- lanthanum gold oxide LaAuO (P4/nmm, No. 129): SevenNet-0 (machine-learned potential) (remark: without LO-TO splitting) ω_max(Γ) 398 cm-1
- Fe-Au compound FeAu₅ (Cmmm, No. 65), with the lattice vectors of PdAu₅: DFT-PBEsol magnetic moment per atom 0.53 μB per atom
- wurtzite MgTe, +4.5% shear deformation between [11-20] and [1-100]: AM05 (remark: without LO-TO splitting) ω_max(Γ) 258 cm-1
- CaYAgIn (F-43m): PET-MAD-S 1.6 (machine-learned potential) incompressibility 52 GPa
- CsRbLiRhBr₆ (P3m1, No. 156), +3% biaxial strain parallel to (11-20): PET-OMAD-S (machine-learned potential) strain energy 3.633 meV per atom, average in-plane stress (tensile positive) 0.593 GPa
- Sc-Ir-Ga compound ScIr₂Ga₄ (R-3m, No. 166): DFT-PBEsol formation energy -0.63 eV per atom
- magnesium silver tin telluride MgAg₂SnTe₄ (I-4, No. 82): DFT-PBEsol volume per atom 32.6 Å^3/atom
- Sr₂ZnCd₃Sn₂Si₂ (C2, No. 5): DFT (r2SCAN) formation energy -0.29 eV per atom